Calculated properties

With LAK, we obtain for Au (structure optimized with r2SCAN) a product of bulk resistivity and electron mean free path, ρ₀λ, for constant mean free path of 8.51 ×10⁻¹⁶ Ω m².
With DFT-PBEsol, we obtain for orthorhombic Ge1 Rh1 Zr1 in Pnma (r2SCAN-relaxed structure, b < a < c) a (ρ₀λ)_a, constant mean free path of 23.2 ×10⁻¹⁶ Ω m², a b-axis ρ₀λ figure of merit in the constant-mean-free-path approximation of 15.2 ×10⁻¹⁶ Ω m², a (ρ₀λ)_c, constant mean free path of 14.4 ×10⁻¹⁶ Ω m² and a ratio λ/⟨σ⟩ of mean free path to direction-averaged conductivity (constant λ) of 16.8 ×10⁻¹⁶ Ω m².
Calculations on IrIn2 in Fddd (r2SCAN structure, axes a < b < c) with DFT-HSE06 yield a (ρ₀λ)_a, constant mean free path of 12.0 ×10⁻¹⁶ Ω m², a b-axis ρ₀λ figure of merit in the constant-mean-free-path approximation of 16.8 ×10⁻¹⁶ Ω m², a (ρ₀λ)_c, constant mean free path of 15.1 ×10⁻¹⁶ Ω m² and a ratio λ/⟨σ⟩ of mean free path to direction-averaged conductivity (constant λ) of 14.3 ×10⁻¹⁶ Ω m².
Calculations on Zr3NiO in Cmcm (r2SCAN structure, axes a < c < b) with DFT-r2SCAN yield a (ρ₀λ)_a, constant mean free path of 12.3 ×10⁻¹⁶ Ω m², a b-axis ρ₀λ figure of merit in the constant-mean-free-path approximation of 19.4 ×10⁻¹⁶ Ω m², a (ρ₀λ)_c, constant mean free path of 17.6 ×10⁻¹⁶ Ω m² and a ratio λ/⟨σ⟩ of mean free path to direction-averaged conductivity (constant λ) of 15.8 ×10⁻¹⁶ Ω m².
With DFT-r2SCAN, we obtain for orthorhombic B4 Co2 Mo1 in Immm (r2SCAN-optimized geometry with lattice parameters a < b < c) a (ρ₀λ)_a, constant mean free path of 13.9 ×10⁻¹⁶ Ω m², a b-axis ρ₀λ figure of merit in the constant-mean-free-path approximation of 11.3 ×10⁻¹⁶ Ω m², a (ρ₀λ)_c, constant mean free path of 22.1 ×10⁻¹⁶ Ω m² and a ratio λ/⟨σ⟩ of mean free path to direction-averaged conductivity (constant λ) of 14.6 ×10⁻¹⁶ Ω m².
Calculations on hexagonal Al1 N1 Ti2 in P6$_3$/mmc with DFT-PBEsol (remark: not checked against measurements) yield a (ρ₀λ)_a, constant mean free path of 14.3 ×10⁻¹⁶ Ω m², a (ρ₀λ)_c, constant mean free path of 13.9 ×10⁻¹⁶ Ω m² and a product of bulk resistivity and electron mean free path, averaged over current directions, with constant mean free path of 14.2 ×10⁻¹⁶ Ω m².
With LAK, we obtain for jacutingaite (HgPt$_2$Se$_3$) (structure optimized with r2SCAN) a (ρ₀λ)_a, constant mean free path of 85.1 ×10⁻¹⁶ Ω m², a (ρ₀λ)_c, constant mean free path of 124 ×10⁻¹⁶ Ω m² and a ratio λ/⟨σ⟩ of mean free path to direction-averaged conductivity (constant λ) of 95.1 ×10⁻¹⁶ Ω m².
Calculations on RhSn2 in I4/mcm (r2SCAN structure) with DFT-HSE06 yield a (ρ₀λ)_a, constant mean free path of 13.4 ×10⁻¹⁶ Ω m², a (ρ₀λ)_c, constant mean free path of 19.5 ×10⁻¹⁶ Ω m² and a ratio λ/⟨σ⟩ of mean free path to direction-averaged conductivity (constant λ) of 14.9 ×10⁻¹⁶ Ω m².
Calculations on cubic Ga1 Li2 Pt1 in F$\bar{4}$3m with DFT-r2SCAN (remark: not checked against measurements) yield a product of bulk resistivity and electron mean free path, ρ₀λ, for constant mean free path of 8.62 ×10⁻¹⁶ Ω m².
Calculations on B2 RhGa in Pm-3m (r2SCAN structure) with r²SCAN + SOC yield a product of bulk resistivity and electron mean free path, ρ₀λ, for constant mean free path of 14.3 ×10⁻¹⁶ Ω m².
With r²SCAN + SOC, we obtain for tetragonal B2 Ir5 Mg2 Ti1 in P4/mbm (structure optimized with r2SCAN) a (ρ₀λ)_a, constant mean free path of 42.0 ×10⁻¹⁶ Ω m², a (ρ₀λ)_c, constant mean free path of 15.2 ×10⁻¹⁶ Ω m² and a ratio λ/⟨σ⟩ of mean free path to direction-averaged conductivity (constant λ) of 26.4 ×10⁻¹⁶ Ω m².
With DFT-r2SCAN, we obtain for cubic P3 Pd1 in Im$\bar{3}$ (structure optimized with r2SCAN) a product of bulk resistivity and electron mean free path, ρ₀λ, for constant mean free path of 24.6 ×10⁻¹⁶ Ω m².
Calculations on CaAuCd in Pnma (r2SCAN structure, axes b < a < c) with DFT-HSE06 yield a (ρ₀λ)_a, constant mean free path of 18.4 ×10⁻¹⁶ Ω m², a b-axis ρ₀λ figure of merit in the constant-mean-free-path approximation of 14.0 ×10⁻¹⁶ Ω m², a (ρ₀λ)_c, constant mean free path of 17.1 ×10⁻¹⁶ Ω m² and a ratio λ/⟨σ⟩ of mean free path to direction-averaged conductivity (constant λ) of 16.3 ×10⁻¹⁶ Ω m².
With DFT-PBEsol, we obtain for hexagonal C1 Si3 Y5 in P6$_3$/mcm (structure optimized with r2SCAN) a (ρ₀λ)_a, constant mean free path of 53.3 ×10⁻¹⁶ Ω m², a (ρ₀λ)_c, constant mean free path of 13.6 ×10⁻¹⁶ Ω m² and a ratio λ/⟨σ⟩ of mean free path to direction-averaged conductivity (constant λ) of 27.1 ×10⁻¹⁶ Ω m².
Calculations on orthorhombic Lu1 Pt2 Si1 in Pnma (DFT structure at the r2SCAN level, a axis longest and c shortest) with DFT-PBEsol yield a (ρ₀λ)_a, constant mean free path of 34.6 ×10⁻¹⁶ Ω m², a b-axis ρ₀λ figure of merit in the constant-mean-free-path approximation of 19.3 ×10⁻¹⁶ Ω m², a (ρ₀λ)_c, constant mean free path of 18.6 ×10⁻¹⁶ Ω m² and a ratio λ/⟨σ⟩ of mean free path to direction-averaged conductivity (constant λ) of 22.3 ×10⁻¹⁶ Ω m².
Calculations on rhombohedral In3 Te4 in R$\bar{3}$m (structure optimized with r2SCAN) with DFT-r2SCAN (remark: without dispersion, so weakly bound layers or chains may lie too far apart) yield a (ρ₀λ)_a, constant mean free path of 30.6 ×10⁻¹⁶ Ω m², a (ρ₀λ)_c, constant mean free path of 191 ×10⁻¹⁶ Ω m² and a ratio λ/⟨σ⟩ of mean free path to direction-averaged conductivity (constant λ) of 42.4 ×10⁻¹⁶ Ω m².